Calculated properties

- isolated system of one neutral chlorine atom and one neutral iridium atom, lowest-energy state found, zero impact parameter, as a function of c.m. collision energy: scalar-relativistic LDA (remark: not checked against measurements) distance of closest approach (at 300 eV) 0.829 Å, distance of closest approach (at 1000 eV) 0.597 Å, distance of closest approach (at 3000 eV) 0.4224 Å
- hydroxylated α-Al2O3(0001), with 15.3 bridging OH per nm², ordered monolayer of the silanetriol C12H28O3Si (O-H* + R-Si(OH)3 → O-Si(OH)2R* + H2O, R = dodecyl), 5.11 molecules per nm², 1 per cell: optB88-vdW on rev-vdW-DF2 geometries (remark: not checked against measurements; the silanes aren't cross-linked) reaction energy per molecule (from the uncoated surface and the gas, negative if favourable) -1.36 eV
- bare TiC(100), etch step XeF2(g) → 2 F (each on 1 Ti) + Xe (on 1 Ti) (XeF2 breaking its Xe-F bond), 1.21 nm² cell: r²SCAN+rVV10 zero-point correction to the reaction energy (from the separated reactants to the product) 0.01 eV
- a free-standing (101) film of 8 cation layers cut from polar orthorhombic (Pca21) ZrO2, polar axis c, with 1 × (O replaced by 2 Cl) on each face per 37 Å² cell, faces named by its polarization as cut: r²SCAN+rVV10 (remark: not checked against measurements; the film left that phase as it relaxed, and what it became depends on the search) excess stress per face along the cell's 5.06 Å edge (positive if tensile) -2.26 N/m, excess stress per face perpendicular to the cell's 5.06 Å edge (positive if tensile) 0.59 N/m, magnitude of the shear excess stress per face along the cell's 5.06 Å edge 0.03 N/m
- gas-phase ion-pair formation e⁻ + AlMe(NHtBu) → AlMe⁺ + NHtBu⁻ + e⁻: r²SCAN-D4//ωB97X-D3(BJ) (remark: not checked against measurements) thermochemical threshold energy at 0 K 9.77 eV
- gas-phase dissociative ionization e⁻ + Hdmap → CH3CH(CH2)OH + NMe2⁺ + 2 e⁻, parent molecule: 1-dimethylamino-2-propanol: PBE0-D3(BJ)//ωB97X-D3(BJ) (remark: a ground state's spin is unsure; the ion is taken intact, though it has a lower isomer) thermochemical threshold energy at 0 K 11.97 eV
- amorphous SiO2 with 4.1 OH/nm², reaction C2H3O2* + H2O → AcOH + OH* at a full inhibitor layer of acetic acid (bound by AcOH + OH* → C2H3O2* + H2O; 3.4 per nm²), 1.45 nm² surface unit cell, gas-phase pressure of 10 Pa: transition-state theory on rev-vdW-DF2//r²SCAN+rVV10 (remark: r2SCAN+rVV10 missed its lab check on layers' densities and losses; one patch of a glass that a learned potential made; the slab has a lower form) Arrhenius activation energy of desorption of the gaseous product (250 °C) 0.46 eV, log10 of the rate constant of desorption of the gaseous product in s⁻¹ (250 °C) 11.9
- gas-phase dissociative electron attachment e⁻ + GaH2(OtBu) → GaH(OtBu)⁻ + H: B2GP-PLYP-D3(BJ)//ωB97X-D3(BJ) (remark: not checked against measurements) thermochemical threshold energy at 0 K 1.83 eV